WMoS2Se2 (space group P-6m2) by r²SCAN+D3(BJ)-ATM → volume 19.4 Å³/atom
MnS2 (space group Pnma), +1.6% biaxial strain in the (001) plane, other dimensions held by PBEsol → N(E) within ~0.4 eV of EF 0.439 states/eV per atom, largest atomic spin magnetic moment 2.213 μB, strain energy Es 4.519 meV per atom, average in-plane normal stress (+ tensile, − compressive) 2.801 GPa; vs experiment: unstrained MnS2 (pyrite, Pa-3): ordered moment = 5 μB (for Mn)
Hf2 O8 Ti1 Zr1 (space group Pm) by PBEsol → average electron effective mass 2.95 m₀
Al8 As3 P5 (space group Pm) by HSE06@PBE → computed E_gap 2.44 eV